crystal	space group	functional	average distance from the Nb site to its 7 nearest neighbors [Å]
NbTi3Si4	Pm	r2SCAN	2.645